Calculated properties

Q: What does r²SCAN give for a Sr substitutional on Zr in baddeleyite (ZrO₂) (remark: this charge state isn't settled)?
A: The Bader charge of the Sr atom (defect charge +2) is 1.63 e and the Bader charge of the Sr atom (defect charge +1) is 1.57 e.

Q: What does r²SCAN give for Sr on Ba's site in rhombohedral BaTiO3 in R3m?
A: The Bader charge of the Sr atom (defect charge 0) is 1.64 e.

Task: estimate the r²SCAN+rVV10 result for a top Sr atom (originally bonded to 7 F) carrying 2 Me2amd (the surface has 2 F fewer; Me2amd = N,N'-dimethylacetamidinate) on SrF₂(111) surface (1.29 nm² surface cell).
Answer: Bader charge of the Sr atom 1.69 e, total Bader charge of the ligands -1.62 e, outward displacement of the Sr atom 0.15 Å, length of the Sr atom's shortest bond to the surface 2.43 Å and number of the Sr atom's remaining bonds to the surface 5

Task: estimate the r²SCAN result for a Sr substitutional on Si in β-Si₃N₄ (remark: this charge state isn't settled).
Answer: Bader charge of the Sr atom (defect charge +4) 1.52 e, Bader charge of the Sr atom (defect charge +3) 1.51 e and Bader charge of the Sr atom (defect charge -2) 1.48 e

Q: What does r²SCAN+rVV10 give for a Sr substitutional on W in 2H-WS₂?
A: The Bader charge of the Sr atom (defect charge 0) is 1.29 e and the Bader charge of the Sr atom (defect charge -1) is 1.27 e.

Task: estimate the r²SCAN result for Sr on La's site in hexagonal La2O3 in P-3m1.
Answer: Bader charge of the Sr atom (defect charge +1) 1.57 e and Bader charge of the Sr atom (defect charge -1) 1.57 e